First-principles data

With PBE0-D3(BJ), we obtain for the gas-phase reaction Ti(vinyl)Cl3 → TiCl3 + vinyl a Ti-C distance to the leaving ligand in the reactant of 2.012 Å, a total Wiberg-Mayer bond order to the leaving ligand of 0.93, a relaxed force constant of the bond that breaks of 231 N/m, a Bader charge on the leaving ligand in the reactant of -0.35 e and an electronic dissociation energy to unrelaxed fragments of 286 kJ/mol.